- MnFeIr6Al4 (space group #12): r2SCAN mean interatomic distance between manganese and its 8 nearest neighbouring atoms 2.622 Å, mean interatomic distance between iron and its 8 nearest neighbouring atoms 2.589 Å